First-principles data

GGA-PBEsol predicts that wurtzite aluminium arsenide in P6$_{3}$mc has a lowest Γ-point phonon frequency excluding acoustic modes (imaginary reported as negative) of 66.85 cm-1, a directionally averaged lattice thermal conductivity κ$_{L}$ at 300 K of 59.55 W/(m·K), a phonon thermal conductivity κ$_{ph}$ in the plane normal to c at 300 K of 59.58 W/(m·K), a lattice thermal conductivity parallel to c (300 K) of 59.49 W/(m·K) and an average lattice thermal conductivity of the isotopically pure crystal at 300 K of 59.55 W/(m·K). In experiments on AlAs (F-43m), the thermal conductivity is 0.91 W/(cm K). In experiments on AlAs (sphalerite, F-43m), the thermal conductivity is 84 W/(m K) (300 K). In experiments on AlAs (zincblende, F-43m), the thermal conductivity is 91 W/(m K) (298 K).
HSE gives IrN2 in P21/c (+1.2% biaxial strain in the (010) plane) a lowest Γ-point phonon frequency excluding acoustic modes (imaginary reported as negative) of 179.3 cm-1.